Ni(C2H5)Cl* dissociation to Ni(C2H4)Cl* + H* at the (111) surface of nickel
functional: r2SCAN+rVV10//rev-vdW-DF2
remark: this method puts whole depositions too far uphill
reaction energy relative to isolated adsorbed species, without coadsorbate interactions: -0.38 eV

surface reaction AlH(CH3)2_ad → Al(CH3)2_ad + H_ad on Al-terminated Al3Ti(110) in the presence of 6.4 coadsorbed I per nm², 1.4 nm² cell
functional: optB88-vdW//rev-vdW-DF2
remark: the same calculation in rev-vdW-DF2 missed its lab check on clean surfaces' barriers; the layer has a lower arrangement that the search missed; the barrier may be far too high, as the path may not begin at the reactant's lowest pose; counts from the reactant's rearranged layer; the top may be too high, as its layer is in a higher form than the reactant's; it binds differently on the clean surface
TS energy shift, covered minus clean surface, gas-referenced: 0.44 eV

Al(CH3)3 on Mo(321) with 7.2 preadsorbed Cl atoms per nm², 1.11 nm² cell
functional: r2SCAN+rVV10//rev-vdW-DF2
remark: the same calculation in rev-vdW-DF2 missed its lab check on clean surfaces; an adsorbed state may be short-lived
adsorption energy ΔE_ads (exothermic negative): -0.92 eV
ΔE_ads relative to the clean surface (positive = weaker adsorption): 1.92 eV

tungsten disilicide [I4/mmm, #139], bound Cl–vacancy pair, with the vacancy on the W site,
functional: PBEsol on rescaled r2SCAN geometries
remark: not checked against measurements
base-10 logarithm of the number of vacancies per host atom needed to bind half of the chlorine atoms at 100 °C: -78.2
base-10 logarithm of the number of vacancies per host atom needed to bind half of the chlorine atoms at 400 °C: -43.6
base-10 logarithm of the number of vacancies per host atom needed to bind half of the chlorine atoms at 800 °C: -27.5

indium nitride [P6_3mc, #186], wurtzite structure, in shear on (0001) along [1-100], other stresses relaxed
functional: r²SCAN
modulus of rigidity at low strain: 51 GPa

hydroxyl-terminated bixbyite Y2O3(111) with 3.1 bridging OH groups per square nanometer, surface Y atom (bonded to 5 O, and to O of the adsorbate; 1.5 Å below the adsorbate-free surface's top heavy atom) beside reacted HCOOH (split into CHO2 (on Y) and H (on O)), coverage 0.52 per nm²
functional: PBEsol ΔSCF on r2SCAN+rVV10 geometries
remark: its lab check passed, but had no case like this; its calibration, in a metal, may not carry over; other products may be lower; less sure for a transition metal in a compound
Y 3d5/2 binding energy (referenced to the vacuum level of the adsorbate-free surface, calibrated to one measured line): 160.34 eV

amorphous SiO2 surface carrying 4.1 × 10¹⁴ OH/cm², band of the Si-O stretch of OH bonded to Si (mixed with the bend of OH bonded to Si; motion of the slab's own bonds; the higher in wavenumber of 2 such; one mode per cell) at the reacting site after the step O-H* + O-MoCl4* → (O)2MoCl3* + HCl (earlier: MoCl5 binds at O-H and loses Cl as HCl), 1.5 nm² cell
functional: GGA-PBEsol
remark: not checked against measurements; one small patch, and a learned potential made the glass; another conformer than in r2SCAN+rVV10; the product may have lower forms
IR intensity per cell with the field normal to the surface: 49 km/mol

interstitial Li in amorphous W36Si14N50, relaxed from the largest voids, mean over sites
functional: r²SCAN
remark: a learned potential made the glass
QTAIM charge of Li at the saddle point of the hop with the smallest migration barrier: 0.86 e
volume of the Bader basin of Li at the easiest hop's saddle: 2.9 Å³
magnetic moment of Li at the easiest hop's saddle: 0 μ_B
nearest-neighbour distance of Li at the saddle point of the lowest-barrier hop: 1.86 Å

Hf0.5Zr0.5O2:(Sr,Ta) in the polar Pca2₁ phase, on 3.12% and 6.25% of cation sites respectively, stress-free, one quasi-random Zr15Hf14Ta2SrO64 cell, single domain, axis 1 the long one and 3 along the polarization as counted from fluorite
functional: GGA-PBEsol
remark: not checked against measurements
d33: -2.2 pm/V
d31: -3.0 pm/V
d32: -2.3 pm/V
d15: -2.5 pm/V
d24: 9.5 pm/V
d33,f (clamped film, along c): -3.95 pm/V

interstitial oxygen in amorphous InGaZnO4 quenched at 3 K/ps, at a site where it rests at charge 0 as a peroxide ion, with O bonded to Ga at 2.01 Å, In at 2.19 Å, In at 2.30 Å, and O bonded to Zn at 1.96 Å, In at 2.42 Å, Fermi level at the conduction band minimum, against ½O2
functional: HSE06 (relaxed in HSE06)
remark: a learned potential made the glass; not checked against measurements, and a related check on crystals missed; one site in one model
ΔEf (charge 0): 1.16 eV
ΔEf (charge -1): 0.44 eV
ΔEf (charge -2): -0.69 eV

gallium arsenide, pair made of a substitutional S impurity at the As site and an As-site vacancy (S_As–V_As), net spin 0 μB at charge +2 and 1 μB at charge +1
functional: HSE06
remark: one charge is never the lowest (negative U); the pair isn't bound at some charges; such energies were too low in their lab check
Eem^vert (e⁻ capture, initial q = +2): 0.26 eV
Franck-Condon photoionization energy for hole release from charge +2: 1.09 eV

AlEt3 adsorbed on Ge(100)-(2×1), with one OH and one H on each dimer, and every OH on the same side of the row, coverage 0.78 per nm², intact
functional: r2SCAN+rVV10
remark: at best metastable, as a reacted form is lower in r2SCAN+rVV10
adsorbate charge state from Bader charge analysis (net charge, electron gain negative): 0.01 e
vacuum level shift upon adsorption: 0.47 eV

hydroxylated wurtzite ZnO(10-10), with 3.0 terminal OH, 3.0 bridging OH and 3.0 H2O per nm², reaction O-H* + Ti(OiPr)4 → O-Ti(OiPr)3* + iPrOH (first ligand exchange), 1.34 nm² cell
functional: r2SCAN+rVV10
remark: this method missed its lab check on barriers; the path ends above the lowest product, and the step's own rise may be far lower
overall activation energy, largest rise from any state to a later one, with desorption included: 1.59 eV

anatase titanium dioxide [I4_1/amd, #141], substitutional Cr impurity at the Ti site (Cr_Ti), charge +1, spin 1/2, about Cs symmetry
functional: HSE06
total spin-up minus spin-down population of the Cr atoms: 1.18 electrons
total spin-up minus spin-down population of the O atoms: -0.21 electrons
total spin-up minus spin-down population of the Ti atoms: 0.03 electrons

amorphous In-Zn oxide (In:Zn = 1:1), O atom (bonded to 3 In; to 4 In without the defect; 3.43 Å from the defect) at interstitial H (charge -1; as a hydroxyl; nearest metals In at 2.5 Å, In at 2.5 Å, In at 2.7 Å, Zn at 2.8 Å and In at 2.9 Å)
functional: LAK on r2SCAN geometries
remark: such values missed their lab check; a learned potential made the glass; it may ionize in a larger cell; metals trap two of the electrons, and in HSE06 such forms are almost never as stable as charge +1
¹⁷O quadrupole coupling C_Q (eQV_zz/h): 3.42 MHz

bare Ir(111), ordered monolayer of the sulfonic acid C8H18O3S (R-SO3H → RSO3* + ½ H2, R = octyl), 3.93 molecules per nm², 1 per cell
functional: optB88-vdW on rev-vdW-DF2 geometries
remark: not checked against measurements; a thicker slab probably binds a little more strongly
grafting energy per molecule from the vapour onto the ungrafted surface (favourable when negative): -1.91 eV

indium zinc oxide (amorphous, 2 In per 1 Zn), O atom (bonded to 2 In and 1 Zn; 3.50 Å from the defect) at an O vacancy holding one H (charge -1; as H on metal; the missing O was bonded to 3 In; nearest metals In at 1.8 Å, In at 2.1 Å, In at 2.7 Å, In at 3.5 Å and In at 3.6 Å)
functional: r²SCAN
remark: such values missed their lab check; a learned potential made the glass; it may ionize in a larger cell; metals trap two of the electrons, and in HSE06 such forms are almost never as stable as charge +1
¹⁷O quadrupole coupling C_Q (eQV_zz/h): 5.03 MHz
electric field gradient asymmetry parameter: 0.72

a single Na adatom on Si(111), with one Cl on each top Si atom
functional: r2SCAN+rVV10
remark: this method missed its lab check on barriers; may depend on the cell and k-mesh
lowest-barrier direction's hop activation energy: 0.160 eV

gaseous [NbCl5]2, name: niobium pentachloride dimer
functional: binary-encounter-Bethe (BEB) theory on G0W0 levels//ωB97X-D3(BJ)
remark: not checked against measurements
total electron ionization (EI) cross-section maximum: 42.9 Å²
electron impact energy at maximum σ_ion: 69 eV

indium zinc oxide (amorphous, 1 In per 2 Zn), metal with a share of the trapped electrons at interstitial H (charge -1; with two electrons trapped on metals)
functional: LAK on r2SCAN geometries
remark: such values missed their lab check, which had only other elements; a learned potential made the glass; most sites may ionize in a larger cell; most sites include a lasting rearrangement of the glass; most sites are probably less stable than at charge +1
site-averaged magnitude of C_Q for ¹¹⁵In coordinated to 5 O (4 sites): 149 MHz

interstitial O in amorphous In-Ga-Zn oxide (In:Ga:Zn = 1:3:2), mean over sites
functional: HSE06 (relaxed in HSE06)
remark: a learned potential made the glass; not checked against measurements; it may sooner change its charge at most sites; a lower hop is often missed
lowest single-hop barrier (charge 0, the O-O bond passes to another pair of O): 1.44 eV

beta-Ga2O3 [C2/m], Sr on Ga's site, on the Ga site with 6 O neighbours at a mean 2.00 Å, net spin 1 μB at charge +2 and 2 μB at charge +1
functional: r²SCAN
remark: the same atoms are lower as another defect; the spin is unsure; may be a broken-symmetry spin state; one charge would lose its carrier to a band; such energies were too low in their lab check
Eem^vert (e⁻ capture, initial q = +2): 2.55 eV

fluorinated monoclinic-phase HfO2(-111) in a rearranged configuration with surface fluorine, at an adsorbed HF loading of 4.6/nm², 1.31 nm² cell
functional: rev-vdW-DF2//r2SCAN+rVV10
remark: a rebuilt layer, which a real surface needn't reach
surface-modification-induced change in vacuum level relative to the electrostatic potential at the slab center: -1.04 eV

4H-silicon carbide, pair made of a substitutional As impurity at the Si site and H at an interstitial site (As_Si–H_i), on the quasi-cubic site of Si, net spin 1 μB at charge +1 and 0 μB at charge 0, in a metastable form at charge +1
functional: HSE06
remark: one charge is never the lowest (negative U)
generalized coordinate change ΔQ, charge states +1/0: 1.01 amu^½ Å
largest atom displacement on changing charge state, +1/0: 0.15 Å

interstitial H near the interface of pseudomorphic Al0.5Ga0.5N on GaN(0001), 2.7 Å into the GaN from interface 1, the Ga face, (0001), of GaN against Al0.5Ga0.5N, bonded to 1 N at charge +1, bonded to 3 Ga at charge -1
functional: HSE06
remark: one site in one model; this method missed its lab check
isotropic HFCC (1H) of the atom with the largest spin population, charge state 0: 1199.1 MHz

H_i close to the Si(111)–SiO2 boundary, 0.1 Å into the amorphous SiO2 from interface 1, bonded to 2 Si at charge +1, bonded to 1 Si at charge -1
functional: HSE06
remark: one site in one model; its rebonding leaves an atom further out short of a bond; this method missed its lab check
E(+1/-1) − EV, with EV of Si: 0.61 eV
EC − Et (+1/-1, Si): 0.52 eV
(+1/-1) charge transition level above the VBM of amorphous SiO2: 4.11 eV
(+1/-1) charge transition level below the CBM of amorphous SiO2: 3.36 eV

zinc-blende GaP [F-43m], Mg on Ga's site next to Mg on Ga's site, charge -1, spin 1/2, about C2v symmetry, nucleus: Ga with 4 P at 2.35 to 2.37 Å, 5.97 Å from the atom with the most spin, mean of 2 alike
functional: HSE06
remark: probably depends on the cell's size; rough, as it's sensitive to the k-mesh; the isotropic part lacks core polarization
gallium-69 contact hyperfine constant: -13.7 MHz
⁶⁹Ga anisotropic hyperfine parameter b (A∥ = a + 2b): 4.64 MHz

the aqueous reaction H3PO4 + Sc(OH)2(NHScF(OH)(H2O))(H2O) → ScF(OH)(OP(O)(OH)2)(H2O) + Sc(OH)2(NH2)(H2O), undissociated molecules at 1 mol/L in pure water, no explicit solvent
functional: PBE0-D3(BJ)/SMD//B3LYP-D4
remark: checked against only a few measurements
Gibbs free energy of reaction at 25 °C: -96.3 kJ/mol

monoclinic zirconia, substitutional Cd impurity at the Zr site (Cd_Zr), net spin 1 μB at charge +1 and 0 μB at charge 0
functional: HSE06
remark: the same atoms are lower as another defect; the host itself traps this carrier about as well
(+/0) thermodynamic transition level above the valence band edge: 0.66 eV
(+/0) thermodynamic transition level below the conduction band edge: 4.63 eV

bare rutile SnO2(110), ordered monolayer of the alcohol C18H38O (R-OH → RO* + H*, R = octadecyl, H* on a surface anion)
functional: r2SCAN+rVV10 on rev-vdW-DF2 geometries
remark: not checked against measurements; sensitive to the slab's thickness; a small difference, which magnifies errors
incremental reaction energy per added molecule (2.33 → 3.11 nm⁻², negative if exothermic): -2.9 eV

Langmuir–Hinshelwood reaction between Si2H6* and I* giving SiH3SiH2* and HI* on Si-terminated TiSi(210) (axis convention b < c < a)
functional: harmonic transition-state theory on optB88-vdW//rev-vdW-DF2
remark: the same calculation in rev-vdW-DF2 missed its lab check on barriers; an adsorbate has partly split; only an estimate, as no saddle converged
log₁₀(k1/s⁻¹), forward step, per site with θ = 1 for each adsorbed reactant, T = 200 °C: -1.1
log₁₀(k1/s⁻¹), forward step, per site with θ = 1 for each adsorbed reactant, T = 300 °C: 1.5
log₁₀(k1/s⁻¹), forward step, per site with θ = 1 for each adsorbed reactant, T = 400 °C: 3.3

protolytic elimination of H2 from GeH2I2 + HI to form GeHI3 in the gas phase
functional: PW6B95-D3(BJ)//ωB97X-D3(BJ)
remark: the same calculation in ωB97M-V missed its lab check on activation energies
activation enthalpy ΔH‡ at 298 K for the singlet pathway from isolated reactants: 150.4 kJ/mol